| compound | space group | system | theory | result |
|---|---|---|---|---|
| Fe3 Mn1 Si4 | R3, No. 146 | (0001) in-plane biaxial strain of -0.8% | DFT (PBEsol) | strain perpendicular to the (0001) plane 0.461 % |
| Fe7 Sn1 | I4/mmm, No. 139 | -3% [001] uniaxial strain | MN15-L | N(E) within ~0.2 eV of E<sub>F</sub> 0.505 states/eV per atom; spin polarization around the Fermi energy -45.49 %; highest spin moment of any atom 2.833 Bohr magnetons |
| B2 Ge1 Np1 | R-3m, No. 166 | - | PET-OMat-S (machine-learned potential) | C11 203.4 GPa; C12 90.78 GPa; C13 39.24 GPa; C33 128.4 GPa; C44 -4.83 GPa |
| ZrTaV2O6 | R3 | - | r2SCAN meta-GGA | spin polarization around the Fermi energy -99.99 %; highest spin moment of any atom 2.401 Bohr magnetons |
| Be1 Se1 | P6<sub>3</sub>/mmc, No. 194 | at p = 2 GPa | HLE16 | electron effective mass m* 0.40 m_e |
| Fe3 Ta2 Zr1 | P4/mmm, No. 123 | magnetic ordering: ferromagnetic | BEEF-vdW | N(E) within ~0.4 eV of E<sub>F</sub> 0.793 states/eV per atom; spin polarization around the Fermi energy 49.26 %; highest spin moment of any atom 1.034 Bohr magnetons |
| As1 Cu1 Se4 | C2/m, No. 12 | [100], [010] shear strain component = +3.6% | HSE06 hybrid DFT | computed band gap E<sub>g</sub> 0.00 eV |
| Al2SeS | R3m | - | HSE06@PBE | computed band gap E<sub>g</sub> 2.05 eV |